Formula & Space group & Case & Method & Result \\
\hline
LaCu2Zn4 & I4/mmm & (101) surface, 12.1 Å film & DFT (r2SCAN) & density of states within about 0.2 eV of the Fermi level 0.470 states/eV per atom \\
TaV$_2$Si$_6$ & C222, no. 21 & (001)-oriented surface, 12.8-Å-thick slab & DFT (r2SCAN) & density of states within about 0.2 eV of the Fermi level 0.521 states/eV per atom \\
MoAlSb & - & (100) film, about 9 Å thick & DFT (PBEsol) & density of states within about 0.2 eV of the Fermi level 0.807 states/eV per atom \\
CoCuAl$_2$ & Fm$\bar{3}$m, no. 225 & (110)-oriented surface, 8.2-Å-thick slab & MVS & density of states within about 0.2 eV of the Fermi level 0.549 states/eV per atom \\
Cu3Au-type Pt$_3$Sn & - & (311)-oriented surface, 7.2-Å-thick slab & r2SCAN+D3(BJ)-ATM+SOC & density of states within about 0.2 eV of the Fermi level 0.631 states/eV per atom \\
Rh$_2$In$_2$Sn & P4/mbm, no. 127 & (100)-oriented surface, 7.1-Å-thick slab & r2SCAN+SOC & density of states within about 0.2 eV of the Fermi level 0.626 states/eV per atom \\
Sr$_4$SnP & P4/mmm, no. 123 & - & HSE12 & density of states within about 0.2 eV of the Fermi level 0.355 states/eV per atom \\
LaPtPdIn & P63mc & - & r2SCAN+SOC & density of states within about 0.2 eV of the Fermi level 0.501 states/eV per atom \\
Ca$_3$Zn$_2$Ge$_4$ & C2/m, no. 12 & (010)-oriented surface, 4.2-Å-thick slab & DFT (PBEsol) & density of states within about 0.2 eV of the Fermi level 0.566 states/eV per atom \\
Pd$_2$Ni$_3$ & R$\bar{3}$m, no. 166 & (10$\bar{1}$1)-oriented surface, 6.8-Å-thick slab & DFT (PBEsol) & density of states within about 0.2 eV of the Fermi level 1.726 states/eV per atom; spin polarisation near the Fermi level -60.88 %; largest spin moment on one atom 0.817 μB \\
YNiGeSi & Cmcm & (001) surface, 8.0 Å film & rMS-RPBEl & density of states within about 0.2 eV of the Fermi level 0.486 states/eV per atom \\
NaCl-type RuH & - & - & OFR2 & density of states within about 0.2 eV of the Fermi level 0.577 states/eV per atom; mean Fermi velocity 5.971 10⁵ m/s \\
Ir$_3$Ge & I4/mcm, no. 140 & (101)-oriented surface, 6.6-Å-thick slab & hybrid DFT (HSE06) & density of states within about 0.2 eV of the Fermi level 0.430 states/eV per atom \\
Ba$_2$Cd & I4/mmm, no. 139 & (110)-oriented surface, 11.9-Å-thick slab & DFT (PBEsol) & density of states within about 0.2 eV of the Fermi level 1.104 states/eV per atom \\
Y2Pd2In & P4/mbm & (100) surface, 7.7 Å film & hybrid DFT (HSE06) & density of states within about 0.2 eV of the Fermi level 0.505 states/eV per atom \\
Mg$_2$Hf$_2$Pt$_3$ & R$\bar{3}$m, no. 166 & - & hybrid DFT (HSE06) & density of states within about 0.2 eV of the Fermi level 0.312 states/eV per atom \\